Calculated properties

According to r²SCAN+D3(BJ), Hf2ZrNbS8 (Pm) has an average spacing between adjacent layers of 5.855 Å.